Calculations on the etch step (*Si)SiF3 + HF(g) + H2O(g) → *SiH + H2O(g) + SiF4(g) (HF breaking the last Si-Si back bond, with H2O as the proton's relay; once the site has reacted with 2 HF) on (100)-oriented Si0.5Ge0.5 with a 2×1 surface whose dimer atoms each carry one H (initial-state bond distances at the Si site: 1.58, 1.59 and 1.59 Å to F, 2.33 Å to another Si, with the 2.33 Å bond breaking, surface cell of 1.22 nm²) with r²SCAN+rVV10 (remark: may include the relief of strain in an etched pit; one random arrangement of the alloy) yield a bond length d_Si–H in the product for the bond formed in the reaction of 1.48 Å.